Ag4AuSc5 (space group P4/mmm, No. 123) by PET-OMat-S (machine-learned potential) → volume 20 Å³ per atom